Simulation summary

F/Si(100)-(2×1) (1 ML, one F per dimer atom), surface Si atom (bonded to 3 Si, and to O of the adsorbate; 1.5 Å below the adsorbate-free surface's top heavy atom) beside reacted Si(OEt)4 (split into C6H15FO3Si (with F from the slab, with no bond to the surface) and C2H5O (on Si)), coverage 0.85 per nm² / r²SCAN+rVV10 (remark: other products may be lower) / shortest Si-Si bond distance 2.35 Å / maximum Si–Si bond length 2.43 Å / substrate–adsorbate bond distance d(Si–O) 1.62 Å
Si0.5Ge0.5(100)-(2×1) with the dangling bond of every dimer atom saturated by one Cl, surface Si atom (bonded to 2 Si and Ge, and to O of the adsorbate; 3.4 Å below the adsorbate-free surface's top heavy atom) beside adsorbed atomic O, coverage 0.82 per nm² / r²SCAN+rVV10 (remark: one random arrangement of the alloy; a bond of the surface opens) / shortest Si-Si bond distance 2.36 Å / maximum Si–Si bond length 2.37 Å / Si–Ge bond length 2.38 Å / substrate–adsorbate bond distance d(Si–O) 1.65 Å
clean C54 TiSi2(001) surface, surface Si atom (bonded to 2 Si and 4 Ti, and to Si of the adsorbate; 0.1 Å above the adsorbate-free surface's top heavy atom; one of 2 alike) beside intact adsorbed SiH2, coverage 0.64 per nm² / r²SCAN+rVV10 (remark: the thin slab distorts; the surface is metastable, as it has a lower form) / shortest Si-Si bond distance 2.52 Å / maximum Si–Si bond length 2.58 Å / minimum bond distance r_min(Si–Ti) 2.54 Å / maximum Si–Ti bond length 2.95 Å / length of the Si–Si bond to the adsorbate 2.29 Å